Computed values

With r2SCAN, we obtain for cubic TiMnFeGa intermetallic (P-43m) (remark: doubtful) a calculated density of 6.918 g/cc, an average nearest-neighbor distance of 2.575 Å, a cell parameter a of 6.030 Å and a Ti-site bond length averaged over the 8 nearest neighbours of 2.612 Å.
With r2SCAN, we obtain for tetragonal indium monoantimonide (P42/mnm) a calculated density of 5.279 g/cc, an average nearest-neighbor distance of 2.824 Å, a cell parameter a of 8.005 Å, a c lattice constant of 4.645 Å and an In-site bond length averaged over the 4 nearest neighbours of 2.845 Å. As measured, InSb (F-43m) has a density of 5.77 g/cm³ (300 K).
With r2SCAN, we obtain for Zn6S5Te (C2) a calculated density of 4.503 g/cc, an average nearest-neighbor distance of 2.359 Å, a cell parameter a of 12.31 Å, a unit cell dimension b of 5.506 Å, a c lattice constant of 7.797 Å and a conventional-cell β of 108.4 deg.
Calculations on VRhAu (I4mm) with r2SCAN (remark: doubtful) yield a calculated density of 13.00 g/cc and a c lattice constant of 8.724 Å.
With HSE06, we obtain for tetragonal SnRaLiNaTe4 (I-4) a calculated density of 5.073 g/cc, an average nearest-neighbor distance of 2.925 Å, a cell parameter a of 7.975 Å, a c lattice constant of 9.109 Å and a Te-site bond length averaged over the 3 nearest neighbours of 2.892 Å.
With HSE06, we obtain for cubic CsSbN2 (Fd-3m) (remark: doubtful: two programs disagree under PBEsol) a calculated density of 5.383 g/cc, an average nearest-neighbor distance of 2.359 Å, a cell parameter a of 8.869 Å and a Sb-site bond length averaged over the 4 nearest neighbours of 1.920 Å.
Calculations on B1 zirconium(IV) carbide with r2SCAN yield a calculated density of 6.550 g/cc, an average nearest-neighbor distance of 2.356 Å, a cell parameter a of 4.713 Å and a Zr-site bond length averaged over the 6 nearest neighbours of 2.356 Å. Experiment gives it a density of 6.7 g/cm³ (ceramic, bulk density) and a = 4.683 Å (NaCl type, 296 K).
With PBEsol, we obtain for tetragonal Ti4Ag3AuHg8 intermetallic (I4/mmm) a calculated density of 12.81 g/cc, an average nearest-neighbor distance of 2.929 Å, a cell parameter a of 8.582 Å, a c lattice constant of 8.156 Å and a Hg-site bond length averaged over the 12 nearest neighbours of 2.986 Å.
With PBEsol, we obtain for zinc-blende GaN (F-43m) (-1.6% uniaxial strain along [110]) a calculated density of 6.159 g/cc, an average nearest-neighbor distance of 1.939 Å, a minimum first-shell distance around N of 1.939 Å, a maximum distance from N to its first-shell neighbors of 1.946 Å and a strain averaged over the two transverse directions of 0.410 %. In experiments on unstrained GaN (zincblende, F-43m), the density is 6.095 g/cm³.
Calculations on rhombohedral copper rhodium fluoride Cu2RhF6 (R-3) with rVV10 yield a calculated density of 4.653 g/cc, an average nearest-neighbor distance of 1.995 Å, a cell parameter a of 5.406 Å, a c lattice constant of 14.55 Å and a F-site bond length averaged over the 2 nearest neighbours of 2.004 Å.
With r2SCAN, we obtain for orthorhombic Pd4Fr8SbP3 (Imm2) a calculated density of 6.528 g/cc, an average nearest-neighbor distance of 2.988 Å, a cell parameter a of 11.48 Å, a unit cell dimension b of 14.27 Å, a c lattice constant of 7.530 Å and a P-site bond length averaged over the 2 nearest neighbours of 2.261 Å.
Calculations on monoclinic hafnium platinum sulfide HfPt2S6 (C2/m) with r2SCAN+rVV10 yield a calculated density of 6.970 g/cc, an average nearest-neighbor distance of 2.411 Å, a cell parameter a of 13.16 Å, a unit cell dimension b of 3.573 Å, a c lattice constant of 7.982 Å and a conventional-cell β of 105.0 deg.
With r2SCAN, we obtain for rhombohedral LaAuCu2 intermetallic (R3m) a calculated density of 9.496 g/cc, an average nearest-neighbor distance of 2.688 Å, a cell parameter a of 4.320 Å, a c lattice constant of 15.03 Å and a shortest Au–X distance (X any atom) of 2.659 Å.
With PBEsol, we obtain for tetragonal Fe6CoRh intermetallic (P-4m2) a calculated density of 8.753 g/cc, an average nearest-neighbor distance of 2.329 Å, a cell parameter a of 4.549 Å, a c lattice constant of 9.110 Å and a mean first-shell distance at the Fe site of 2.596 Å.
With r2SCAN, we obtain for Rh2Mg3 (P-3m1) a calculated density of 5.219 g/cc, an average nearest-neighbor distance of 2.613 Å, a cell parameter a of 4.407 Å, a c lattice constant of 5.273 Å and a mean first-shell distance at the Mg site of 2.854 Å.
Calculations on cubic Ti3Sn intermetallic (Pm-3m) (+0.8% biaxial strain parallel to (001)) with r2SCAN yield a calculated density of 6.052 g/cc, an average nearest-neighbor distance of 2.932 Å, a minimum first-shell distance around Ti of 2.932 Å, a maximum distance from Ti to its first-shell neighbors of 2.961 Å and an out-of-plane strain normal to (001) of -1.205 %. When unstrained Ti3Sn (P63/mmc) is measured, the density is 6 g/cm³.
With r2SCAN, we obtain for rhombohedral lead rhodium fluoride PbRhF6 (R-3) a calculated density of 5.847 g/cc, an average nearest-neighbor distance of 1.989 Å, a cell parameter a of 5.251 Å, a c lattice constant of 15.13 Å and a Pb-site bond length averaged over the 6 nearest neighbours of 2.451 Å.
With r2SCAN, we obtain for tetragonal calcium lead selenide Ca3PbSe4 (P4/mmm) a calculated density of 4.908 g/cc, an average nearest-neighbor distance of 2.977 Å, a cell parameter a of 4.253 Å, a c lattice constant of 12.04 Å and a Pb-site bond length averaged over the 6 nearest neighbours of 3.027 Å.
Calculations on orthorhombic V3SiO (Cmcm) with r2SCAN yield a calculated density of 5.793 g/cc, an average nearest-neighbor distance of 2.110 Å, a cell parameter a of 2.598 Å, a unit cell dimension b of 11.43 Å, a c lattice constant of 7.603 Å and a V-site bond length averaged over the 2 nearest neighbours of 2.034 Å.
Calculations on monoclinic ordered GaTe0.25S0.75 (C2/m) (P1 site ordering, fraction of unlike pairs = 44%) with rev-vdW-DF2 yield a calculated density of 4.316 g/cc, an average nearest-neighbor distance of 2.403 Å, a cell parameter a of 12.94 Å, a unit cell dimension b of 7.466 Å, a c lattice constant of 10.29 Å and a conventional-cell β of 128.9 deg.
Calculations on tetragonal yttrium cobalt platinum silicide Y2CoPt3Si4 (P-4m2) with r2SCAN yield a calculated density of 9.322 g/cc, an average nearest-neighbor distance of 2.554 Å, a cell parameter a of 4.112 Å, a c lattice constant of 9.846 Å and a Co-site bond length averaged over the 4 nearest neighbours of 2.399 Å.
Calculations on rhombohedral SnMgC2N4 (R-3m) with PBEsol yield a calculated density of 3.513 g/cc, an average nearest-neighbor distance of 1.524 Å, a cell parameter a of 3.485 Å, a c lattice constant of 30.08 Å and a Sn-site bond length averaged over the 6 nearest neighbours of 2.484 Å.
Calculations on orthorhombic Ni4Rh3PdAs2P2 (Amm2) with r2SCAN yield a calculated density of 9.401 g/cc and an average nearest-neighbor distance of 2.286 Å.
Calculations on hexagonal Hf2CTe (P63/mmc) with r2SCAN yield a calculated density of 11.79 g/cc, an average nearest-neighbor distance of 2.481 Å, a cell parameter a of 3.515 Å, a c lattice constant of 13.07 Å and a Te-site bond length averaged over the 6 nearest neighbours of 2.939 Å.
Calculations on cubic Mn2CoIn intermetallic (F-43m) (+2.4% biaxial strain parallel to (001)) with PBEsol (remark: doubtful) yield a calculated density of 8.720 g/cc, an average nearest-neighbor distance of 2.600 Å, a minimum first-shell distance around Mn of 2.600 Å, a maximum distance from Mn to its first-shell neighbors of 2.600 Å and an out-of-plane strain normal to (001) of -2.827 %.
With r2SCAN, we obtain for trigonal rubidium lithium silver fluoride RbLiAgF6 (P-31c) a calculated density of 3.539 g/cc, an average nearest-neighbor distance of 2.076 Å, a cell parameter a of 5.245 Å, a c lattice constant of 12.38 Å and a Rb-site bond length averaged over the 6 nearest neighbours of 2.772 Å.
With PBEsol, we obtain for rhombohedral CoAgNi5 intermetallic (R3m) a calculated density of 9.613 g/cc, an average nearest-neighbor distance of 2.451 Å, a cell parameter a of 2.528 Å, a c lattice constant of 43.09 Å and a Ni-site bond length averaged over the 12 nearest neighbours of 2.513 Å.
Calculations on tetragonal Ni3CdAl2 intermetallic (P4/mmm) with r2SCAN yield a calculated density of 7.441 g/cc, an average nearest-neighbor distance of 2.492 Å, a cell parameter a of 2.875 Å, a c lattice constant of 9.245 Å and a Cd-site bond length averaged over the 8 nearest neighbours of 2.757 Å.
With r2SCAN, we obtain for double perovskite ZnUBa2O6 (+1.5% biaxial strain parallel to (001)) a calculated density of 7.455 g/cc, an average nearest-neighbor distance of 2.252 Å, a minimum first-shell distance around Zn of 2.054 Å, a maximum distance from Zn to its first-shell neighbors of 2.176 Å and an out-of-plane strain normal to (001) of -1.588 %.
With PBEsol, we obtain for tetragonal tin silicide SnSi2 (I4/mmm) a calculated density of 5.128 g/cc, an average nearest-neighbor distance of 2.667 Å, a cell parameter a of 3.335 Å, a c lattice constant of 10.18 Å and a shortest Sn–X distance (X any atom) of 2.978 Å.
Calculations on tetragonal MnRhPd6 intermetallic (P4/mmm) with PBEsol (remark: doubtful) yield a calculated density of 11.50 g/cc, an average nearest-neighbor distance of 2.721 Å, a cell parameter a of 5.452 Å, a c lattice constant of 3.870 Å and a Mn-site bond length averaged over the 12 nearest neighbours of 2.726 Å.
Calculations on Nb3Ir2 (P4/mmm) with r2SCAN yield a calculated density of 13.41 g/cc, an average nearest-neighbor distance of 2.791 Å, a cell parameter a of 2.852 Å, a c lattice constant of 20.19 Å and a mean first-shell distance at the Nb site of 2.909 Å.